compound  symmetry  method  remark  result  experiment
Au4Hf3  No. 148  r²SCAN  -  electronic DOS in a window of about ±0.4 eV centered on the Fermi energy 0.747 states/eV per atom  -
AuPb2Ge2  Aea2  PBE  -  crystal density 10.13 g/cc; average nearest-neighbor distance 2.784 Å; a-axis length 6.681 Å; b 6.622 Å; lattice constant c 11.22 Å; ⟨d⟩ from the Ge site to its 4 NNs 2.733 Å  -
SSeTi  No. 164  rev-vdW-DF2  -  calculated band gap 0.0 eV  -
InGaAlN3  P3m1  PET-MAD-S 1.6+D3(BJ) (machine-learned potential)  -  lowest Γ-point phonon frequency excluding acoustic modes (imaginary reported as negative) 96.68 cm⁻¹  -
CuS2Zn  No. 156  PBE  -  electronic DOS in a window of about ±0.2 eV centered on the Fermi energy 0.504 states/eV per atom; average electron speed at the Fermi level 3.681 10⁵ m/s; G_VRH 22.40 GPa; Young's modulus E in the Hill approximation 60.71 GPa; C11 101.4 GPa; C12 57.54 GPa  -
GeSi3Ti2  No. 5  PBE  doubtful: it includes the strain energy of another functional's geometry  formation enthalpy -0.5 eV per atom  -
Ge5Si4Sn  No. 82  PET-MAD-S 1.6 (machine-learned potential)  -  compression modulus 72 GPa  -
rock-salt SSn  No. 225  r²SCAN  -  isotropic aggregate VP 4.555 km/s; shear sound speed (polycrystalline) 2.578 km/s; Debye temperature ΘD from the average sound velocity 294.6 K  SSn (Pnma): longitudinal speed of sound 3715 m/s (ultrasonic pulse echo), transverse speed of sound 1701 m/s (ultrasonic pulse echo); SSn (orthorhombic, Pnma): Debye temperature 270 K (80 K)